Simulation summary

PET-OMat-S (machine-learned potential) gives La₂Rh₃Ge in R3̄m, #166 ((0001) in-plane biaxial strain of -4.5%) a lowest optical-branch frequency at the BZ center (negative for an imaginary mode) of 66.31 1/cm. rVV10 predicts that HfW₂O₈ in P3̄m1, #164 ((0001) in-plane biaxial strain of +0.8%) (remark: doubtful: it relaxed to a cell whose proportions differ from the given one's by over 8%) has a lowest optical-branch frequency at the BZ center (negative for an imaginary mode) of 39.37 1/cm. r2SCAN meta-GGA gives In₂GaAlSe₄ in C2, #5 a lowest optical-branch frequency at the BZ center (negative for an imaginary mode) of 23.10 1/cm, an ε_∞ (isotropic average) of 8.514 and an isotropically averaged refractive index n(λ → ∞) of 2.918. r2SCAN meta-GGA gives full-Heusler MnRh₂Sb in Fm3̄m, #225 a lowest optical-branch frequency at the BZ center (negative for an imaginary mode) of 141.3 1/cm. SevenNet-l3i5 (machine-learned potential) gives Nb₅Mo₃ in P4/mmm, #123 (+2% (100) biaxial strain, out-of-plane dimension fixed) a lowest optical-branch frequency at the BZ center (negative for an imaginary mode) of 43.55 1/cm. r2SCAN meta-GGA gives K₂GeH₆ in P3̄m1, #164 (cell parameters taken from K₂SiH₆) a lowest optical-branch frequency at the BZ center (negative for an imaginary mode) of 118.1 1/cm, an ε_∞ (isotropic average) of 3.413 and an isotropically averaged refractive index n(λ → ∞) of 1.847. r2SCAN meta-GGA predicts that CdSn₂As₂ in R3̄m, #166 (strained +3% in shear between [112̄0] and [11̄00]) has a lowest optical-branch frequency at the BZ center (negative for an imaginary mode) of 58.29 1/cm. DFT (PBEsol) predicts that NaSiH in P2₁/m, #11 has a lowest optical-branch frequency at the BZ center (negative for an imaginary mode) of 132.2 1/cm. PET-MAD-S 1.6 (machine-learned potential) predicts that CdS in P3₁21, #152 has a lowest optical-branch frequency at the BZ center (negative for an imaginary mode) of 23.87 1/cm. PET-MAD-S 1.6 (machine-learned potential) gives Ga₄P₂AsSb in Pmm2, #25 a lowest optical-branch frequency at the BZ center (negative for an imaginary mode) of 64.39 1/cm, an average lattice thermal conductivity at room temperature of 26.12 W/m·K and an average lattice thermal conductivity of the isotopically pure crystal at room temperature of 26.74 W/m·K. MEAM (force field) gives B2 NiMn in Pm3̄m, #221 (+1.6% uniaxial deformation along [110], cell otherwise fixed) a lowest optical-branch frequency at the BZ center (negative for an imaginary mode) of 296.5 1/cm. DFT (PBEsol) predicts that Cd2Zn3S5 in Imm2 has a lowest optical-branch frequency at the BZ center (negative for an imaginary mode) of 47.64 1/cm, an average lattice thermal conductivity at room temperature of 11.26 W/m·K and an average lattice thermal conductivity of the isotopically pure crystal at room temperature of 11.81 W/m·K. HSE06 hybrid DFT gives Co₂N in Pnnm, #58 (strained +3.6% in shear between [010] and [100]) a lowest optical-branch frequency at the BZ center (negative for an imaginary mode) of 124.0 1/cm. vdW-DF3-opt2 predicts that TlF in P4/nmm, #129 (at 1.5 GPa) has a lowest optical-branch frequency at the BZ center (negative for an imaginary mode) of 39.22 1/cm. r2SCAN meta-GGA gives MgSn₂ZnTe₄ in C2/m, #12 a lowest optical-branch frequency at the BZ center (negative for an imaginary mode) of -47.71 1/cm. PET-OMat-S (machine-learned potential) predicts that La₃CoSn in Pm3̄m, #221 has a lowest optical-branch frequency at the BZ center (negative for an imaginary mode) of 55.04 1/cm.